First-principles data

crystal & space group & system & method & remark & result \\
\hline
polar orthorhombic (Pca21) HfO2 with Ce on 6.25% of the cation sites & - & stress-free, one quasi-random Hf30Ce2O64 cell, single domain, axis 1 the long one and 3 along the polarization as counted from fluorite & DFT-PBEsol & not checked against measurements & piezoelectric tensor element e33 -1.42 C/m2; piezoelectric tensor element e31 -1.50 C/m2; piezoelectric tensor element e32 -1.41 C/m2; piezoelectric tensor element e15 -0.19 C/m2; piezoelectric tensor element e24 0.68 C/m2 \\
single Cu adatom on the Ag(111) surface & - & - & transition-state theory on r2SCAN+rVV10 & this method missed its lab check on barriers & surface-diffusion hop rate per path, lowest-barrier direction, 25 °C 8.5e+10 s⁻¹ \\
Σ11 (554)/(-1-18)[1-10] asymmetric tilt grain boundary in bcc W & - & - & DFT-PBEsol & not checked against measurements & work of separation (W_sep) 5.47 J/m^2 \\
H-terminated Si(111) (one H per surface Si atom) & - & etch step (*Si)Si(OH)3 + H2O2(g) → *Si(OH) + Si(OH)4(g) (H2O2 breaking the last Si-Si back bond; once the site has reacted with 2 H2O), 1.15 nm² slab model & HSE06-D3(BJ)//r2SCAN+rVV10 & its k-points omit Γ, so the gap may be too wide; may include the relief of strain in an etched pit & computed electronic band gap of the thin slab model at the end of the step, including surface states, with any evolved gas removed 1.92 eV; E_HOMO − E_vac of the slab (after the step, any gaseous product desorbed) -5.34 eV; E_LUMO of the reacted slab (E_vac = 0, any gas product removed) -3.42 eV \\
H₂ on Cl-precovered Mo(110) (8.9 Cl/nm²) & - & lateral cell area: 1.12 nm² & rev-vdW-DF2 & a rough estimate, and no saddle & molecular penetration barrier of the covering layer, gas-phase reference 0.50 eV \\
amorphous phase of InGaZnO₄ (270 K/ps quench) & - & O atom (bonded to 1 In, 1 Ga and 1 Zn; 3.57 Å from the defect) at an O vacancy (charge +2; the missing O was bonded to 2 In and 1 Ga; nearest metals In at 2.6 Å, In at 2.6 Å, Zn at 2.8 Å, In at 2.9 Å and Ga at 3.1 Å) & DFT-r2SCAN & not checked against measurements; a learned potential made the glass; without the cell's charged background, about 0.2 eV higher per unit of positive charge; with the core hole its sign may differ & initial-state O 1s core-level shift (CLS) from the mean O binding energy in the defect-free film 0.56 eV; initial-state oxygen 1s core-electron binding energy minus that of the same atom without the defect 0.32 eV \\
Al₂MgO₄ spinel & - & Cu substitutional on Al (CuAl) & r2SCAN with HSE06 band edges & this method missed its lab check & lower end of the stable charge-state range -2 e \\
amorphous In-Ga-Zn-O (In:Ga:Zn = 1:1:4) & - & In atom (bonded to 6 O; 2.58 Å from the defect) at interstitial H (charge +1; as a hydroxyl; nearest metals Zn at 2.5 Å, Zn at 2.5 Å, In at 2.6 Å, Zn at 2.7 Å and In at 2.7 Å) & LAK on r2SCAN geometries & such values missed their lab check, which had only other elements; a learned potential made the glass; includes a lasting rearrangement of the glass & ¹¹⁵In NQCC (C_Q) 242 MHz \\
Nb(110) at a terrace loading of 3.3 Cl/nm² & - & etch step *NbCl + *Cl → NbCl2(g) (the Nb is an adatom, and takes Cl from the terrace), A = 1.23 nm² per surface cell & transition-state theory on RPBE//r2SCAN+rVV10 & not checked against measurements; its electronic state is in doubt; the products lie above the transition state; the saddle may be that of another motion & log10 of the rate coefficient for barrier crossing in s⁻¹ at 25 °C 6.5; log10 of the rate coefficient for barrier crossing in s⁻¹ at 250 °C 9.3; log10 of the rate coefficient for barrier crossing in s⁻¹ at 600 °C 10.7 \\
clean RuAl(110) surface & - & Si atom (bonded to 2 H and 2 Cl) of intact adsorbed SiH2Cl2, adsorbed at an areal density of 1.00/nm² & PBEsol ΔSCF on r2SCAN+rVV10 geometries & not checked against measurements; at best metastable, as a reacted form is lower & ΔBE(Si 2p3/2) vs. Si bonded to 2 H and 2 Cl in SiH₂Cl₂(g) after adding Φ of the adsorbate-free surface -1.71 eV \\
C15 CaPd2 & Fd-3m & r2SCAN structure & LAK + Boltzmann transport with a constant mean free path & the same calculation in r2SCAN missed its lab check & ordinary RH at 295 K (low-field limit, negative if electron-like) -2.96 ×10⁻¹⁰ m³/C \\
the gas-phase reaction TaCl4Br → TaCl4 + Br & - & - & a collision-limit estimate on PBE0-D3(BJ) & not checked against measurements & common logarithm of an upper bound on the high-pressure-limit rate constant in s⁻¹ at 200 °C -14.4; common logarithm of an upper bound on the high-pressure-limit rate constant in s⁻¹ at 300 °C -9.0; common logarithm of an upper bound on the high-pressure-limit rate constant in s⁻¹ at 400 °C -5.2 \\
reaction RuOF4(g) + SiH(CH3)3(g) → Ru(s) + SiF4(g) + CO(g) + 2 H2(g) + 2 CH3(g) & - & - & RPBE//rev-vdW-DF2 & this method missed its lab check, putting depositions too far uphill & ΔE_elec of reaction -2.74 eV; reaction Gibbs energy at 200 °C with all gaseous species at partial pressures of 1 bar -5.76 eV; reaction Gibbs energy at 300 °C with all gaseous species at partial pressures of 1 bar -6.28 eV; reaction Gibbs energy at 400 °C with all gaseous species at partial pressures of 1 bar -6.81 eV \\
bare (111)B face of InAs reconstructed with 2×2 periodicity & - & reaction H2S(g) → SH* + H* (dissociative adsorption) at two atoms of one trimer (bare As and bare As), lateral cell area of 1.92 nm² & ωB97M-V//r2SCAN+rVV10 & r2SCAN+rVV10 missed its lab check on barriers; other bonds change too & energy barrier of the reverse step 0.60 eV \\
gas-phase reaction AlHCl2 → AlCl + HCl & - & - & PBE0-D3(BJ) & - & magnitude of the imaginary frequency at the transition state 1043 cm⁻¹; length of the breaking Al-H bond in the transition state 1.706 Å; length of the breaking Al-Cl bond in the transition state 2.482 Å; transition-state Cl–H distance for the bond being formed 1.636 Å \\
amorphous SiO2 with 4.1 OH per nm² & - & reaction O-H* + Si2Cl6 → O-SiCl3* + SiHCl3, 1.45 nm² cell, gas at 10 Pa & transition-state theory on HSE06-D3(BJ)//r2SCAN+rVV10 & r2SCAN+rVV10 missed its lab check on sticking probabilities; a lower path may exist; one patch of a glass that a learned potential made; the slab has a lower form; with estimated vibrations & common logarithm of the forward reaction rate coefficient (per second, from the adsorbed state) at 250 °C -5.0 \\